Simulation summary

Formula & Space group & Case & Theory & Density of states within about 0.4 eV of the Fermi energy [states/eV per atom] \\
\hline
orthorhombic Co1 Ni3 Si8 & Pmmm, orthorhombic & -1% biaxial strain parallel to (001) & PBEsol & 0.207 \\